Calculated properties

Si dopant at the fcc-Cu Σ19[11̄0](331) STGB, most stable site, one solute atom per 1.11 nm²
functional: r2SCAN
minimum Si-Cu distance from the solute: 2.39 angstrom
Bader charge of the Si solute: 0.16 e
Si solute Voronoi volume: 11.6 Å^3